Calculated properties

compound & symmetry & system & functional & remark & result \\
\hline
a-InGaZnO (In:Ga:Zn = 3:2:1) & - & In atom (bonded to 6 O; to 5 O without the defect; 3.02 Å from the defect) at an O vacancy (charge 0; the missing O was bonded to 3 In; nearest metals In at 1.9 Å, In at 1.9 Å, In at 2.5 Å, In at 3.0 Å and Ga at 3.4 Å) & r²SCAN & not checked against measurements; a learned potential made the glass; with the core hole its sign may differ & initial-state In 1s core-level binding energy shift relative to the In average in the defect-free film 0.06 eV; initial-state In 1s core-level shift (CLS) from the same atom's binding energy in the pristine structure -0.13 eV \\
rutile TiO2 & P42/mnm & Ti-site Rh (Rh_{Ti}), total magnetization (μB): 3 for q = +2, 2 for q = +1 & r²SCAN & depends on the cell's size; the host also self-traps holes; such energies were too low in their lab check & vertical optical ionization energy, hole to the valence band, initial charge state +2 0.70 eV \\
the reaction Ti(N(CH3)2)Cl* → Ti(N(CH3)2)* + Cl* on Si/Ti-terminated C54-TiSi2(131) (axes a < b < c) & - & - & optB88-vdW//rev-vdW-DF2 & this method puts whole depositions too far uphill & reaction energy at infinite separation of the adsorbed species 1.05 eV \\
low-cristobalite SiO2(101) carrying 4.9 single (Q³) SiOH groups per 100 Å² & - & reaction O-H* + BF3 → O-BF2* + HF (first ligand exchange), lateral cell size 1.63 nm² & HSE06-D3(BJ)//r2SCAN+rVV10 with a CCSD(T) cluster correction & not checked against measurements & reactant adsorption energy (negative if bound) -0.63 eV; net energy change from isolated reactants to isolated products -0.04 eV; E(adsorbed products before desorption) − E(separated reactants) -0.55 eV; gaseous product desorption energy 0.51 eV \\